Calculated properties

At the DFT-r2SCAN level, HfMn4Al8 (space group I4/mmm) shows a resistivity times mean free path along worst axis of 22.4 ×10⁻¹⁶ Ω m² and a spin polarisation of current of 39 %. At the DFT-r2SCAN level, SrPdCu2Ga4 (space group R-3m) shows a resistivity times mean free path along worst axis of 83.9 ×10⁻¹⁶ Ω m².